First-principles data

According to DD-RSH-CAM, Pt on Sn's site in rutile SnO2 (P42/mnm) (remark: a charge may not be stable) has a ZPL of the conduction-band-to-defect transition (initial charge state +1) of 2.72 eV, a relaxation energy E_rel (electron capture, initial charge +1) of 0.85 eV, an average phonon energy for electron capture in charge state +1 of 86 meV, a lower bound to the Huang-Rhys S factor for electron capture at a centre in charge state +1 of 9.9, a classical energy barrier to non-radiative electron capture by the defect in charge state +1 of 1.03 eV and an emission peak energy for radiative electron capture in charge state +1 of 1.87 eV.